Calculated properties

formula	symmetry	system	theory	remark	result
monoclinic HfO2	P21/c	W on Hf's site next to a vacancy of O, on the O site with 3 Hf neighbours at a mean 2.08 Å, net spin 1 μB at charge +3 and 2 μB at charge +2	DD-r2SCAN	the spin is unsure; the pair isn't bound at some charges; from an extrapolated curve; such barriers missed their lab check, and real ones can be far lower	classical barrier to electron trapping by the defect in charge state +3, from configuration-coordinate curves 1.36 eV
anatase TiO2	I41/amd	Cr on Ti's site, net spin 1 μB at charge +3 and 2 μB at charge +2	DD-r2SCAN	the same atoms are lower as another defect; the spin is unsure; the carrier changes its orbital on the way; from an extrapolated curve; such barriers missed their lab check, and real ones can be far lower	classical barrier to electron trapping by the defect in charge state +3, from configuration-coordinate curves 1.22 eV
B$_2$H$_6$* on rutile SnO$_2$(110) fluorinated with 4.7 on-top and 4.7 bridging F per nm²	-	coverage 0.78 per nm², intact	rev-vdW-DF2//r2SCAN+rVV10	not checked against measurements; depends on the slab's thickness; at best metastable, as a reacted form is lower in r2SCAN+rVV10	E$_{slab}$+ads − E$_{slab}$ − E$_{ads}$,free -0.25 eV
AlN(0001), with OH on three in four of the top Al atoms and H2O on the rest	-	surface O atom (bonded to H and Al, and to Al of the adsorbate; level with the adsorbate-free surface's top heavy atom; one of 3 alike) beside intact adsorbed AlCl3, coverage 1.00 per nm²	PBEsol ΔSCF on r2SCAN+rVV10 geometries	its lab check passed, but had no case like this; the slab has an unscreened polarization field; the surface is metastable, as it has a lower form; the slab's own field lowers the top's lines by roughly 0.55 eV against the substrate's; a bond of the surface opens	O 1s binding energy (referenced to the vacuum level of the adsorbate-free surface, calibrated to one measured line) 536.86 eV